hybrid DFT (HSE06) run on monoclinic zirconium(IV) oxide, (Vac_O–Mg_Zr) defect complex, charge +1, spin 1/2, on the O site with 3 Zr at a mean 2.09 Å, about C1 symmetry, nucleus: Zr with 7 O at 2.03 to 2.27 Å, 2.21 Å from the atom with the most spin (remark: this charge is never the stable one; the isotropic part is numerically unsure by about 3 MHz; the isotropic part lacks core polarization) finished: A(⁹¹Zr) principal value (smallest in magnitude) = 8.59 MHz, A(⁹¹Zr) principal value (middle in magnitude) = 9.02 MHz, ⁹¹Zr principal hyperfine coupling constant of largest magnitude = 10.1 MHz
hybrid DFT (HSE06) run on diamond cubic Si (space group Fd-3m), Te on Si's site next to a vacancy of Si, charge 0, spin 1, about C3v symmetry, nucleus: Te with 3 Si at 2.60 Å, part of the defect, 3.53 Å from the atom with the most spin (remark: the ground state is unsure; the isotropic part lacks core polarization; in a test radical the isotropic part was over 25% off the all-electron value) finished: Fermi contact hyperfine coupling of ¹²⁵Te = 113 MHz, anisotropic ¹²⁵Te hyperfine constant b (A∥ = a + 2b) = -4.60 MHz
TASK run on V_O+H near the SiO2/Si0.75Ge0.25(001) interface, with the Si0.75Ge0.25 strained to Si, d_int = 0.3 Å (in Si0.75Ge0.25, from interface #1) (remark: one site in one model; the same calculation in HSE06 missed its lab check) finished: energy of the +1/0 transition level relative to the valence-band edge of Si0.75Ge0.25 = 0.38 eV, energy of the 0/-1 transition level relative to the valence-band edge of Si0.75Ge0.25 = 0.41 eV
ωB97M-V/SMD//B3LYP-D4 with no outer waters run on aqueous-phase conversion of [TiO(C2H4NO2)(OH)3(H2O)]²⁻ to [TiO(C2H4NO2)2(OH)2]²⁻ with uptake of one C2H5NO2 and release of 2 H2O, ligand, in any protonation state: glycinate (remark: not checked against measurements, and ωB97M-V/SMD's mean absolute error on binding constants is 9.3 log units) finished: log K value for the reaction at 25 °C = 8.6, ΔG° of reaction at 25 °C = -49.1 kJ mol⁻¹
r2SCAN+rVV10 on rev-vdW-DF2 geometries run on hydroxylated rutile SnO2(110), with 4.7 terminal OH and 4.7 bridging OH per nm², ordered monolayer of the silanetriol C18H40O3Si (O-H* + R-Si(OH)3 → O-Si(OH)2R* + H2O, R = octadecyl), packing density 4.66 molecules/nm², 2 per supercell (remark: not checked against measurements; sensitive to the slab's thickness; the silanes aren't cross-linked) finished: ΔE_rxn per molecule (vs uncoated surface + gas, negative if favourable) = -1.74 eV
DD-PBE0 on HSE06 geometries run on HfZrO4 (hafnium zirconate) (space group Pc), (Ta_Hf–Sc_Hf) defect complex, polar orthorhombic phase, Hf and Zr in alternate (001) planes, charge -1, spin 1/2, about C1 symmetry, nucleus: Zr with 7 O at 2.04 to 2.26 Å, 3.44 Å from the atom with the most spin finished: site spin magnetisation (Voronoi-cell integration) = 0.011 electrons
HSE06 on r2SCAN geometries run on amorphous InZnO_x (In/Zn = 2/1), O atom (bonded to 2 In and 1 Zn; 2.98 Å from the defect) at an O vacancy holding one H (charge -1; as H on metal; the missing O was bonded to 4 In; nearest metals In at 1.7 Å, In at 2.4 Å, In at 2.5 Å, In at 2.5 Å and Zn at 2.8 Å) (remark: such values missed their lab check; a learned potential made the glass; it may ionize in a larger cell; metals trap two of the electrons, and in HSE06 such forms are almost never as stable as charge +1; includes a lasting rearrangement of the glass) finished: ¹⁷O QCC (C_Q) = 4.97 MHz
DFT (r2SCAN) run on zinc-blende gallium monoarsenide, (Zn_Ga–O_As) defect complex, charge 0, C3v symmetry, local vibrational mode: the 2nd highest of 2 (remark: may lie within the host's longitudinal optical band) finished: harmonic wavenumber ν̃ = 290 cm⁻¹, harmonic frequency calculated in the 64-atom host supercell with one k-point = 287 cm⁻¹
r2SCAN+rVV10 run on CO adsorbed at the a-Si3N4 surface with 4.3 nm⁻² F and 4.3 nm⁻² NH, intact molecule, surface coverage 0.86 nm^-2 (remark: one small patch, and a learned potential made the glass; the surface is metastable, as it has a lower form; at best metastable, as a reacted form is lower in r2SCAN+rVV10) finished: shortest non-bonded adsorbate C to surface H distance = 2.54 angstrom, largest change in C-O bond length on adsorption = -0.001 angstrom
DFT (r2SCAN) run on amorphous GaZnO_x (Ga/Zn = 1/1), Zn atom (bonded to 4 O; 2.89 Å from the defect) at an O vacancy (charge 0; the missing O was bonded to 1 Ga and 2 Zn; nearest metals Ga at 1.5 Å, Zn at 1.6 Å, Zn at 1.8 Å, Zn at 2.9 Å and Zn at 3.8 Å) (remark: not checked against measurements; a learned potential made the glass; with the core hole its sign may differ) finished: initial-state ΔBE(Zn 1s) vs. the Zn mean in the defect-free film = 0.09 eV, initial-state chemical shift of the Zn 1s XPS binding energy from the same atom's defect-free value = -0.01 eV
r2SCAN+rVV10 run on ZnEt2 adsorbed on AlN(0001), with OH on three in four of the top Al atoms and H2O on the rest, intact molecule, surface coverage 1.00 nm^-2 (remark: the slab has an unscreened polarization field; the surface is metastable, as it has a lower form) finished: shortest Zn-O bond length between adsorbate and surface = 2.13 angstrom, largest change in Zn-C bond length on adsorption = 0.105 angstrom
DD-PBE0 on HSE06 geometries run on baddeleyite-type hafnium(IV) oxide, (W_Hf–Al_Hf) defect complex, charge -2, spin 3/2, about C1 symmetry, nucleus: W with 6 O at 2.02 to 2.23 Å, part of the defect and with the most spin (remark: transition-metal guests' couplings missed their lab check; much of the isotropic part may be the PAW potential's error; the PAW potential made test molecules' isotropic parts too large; the orbital term is left out, and may be large; the isotropic part lacks core polarization) finished: tungsten-183 isotropic HFCC = -181 MHz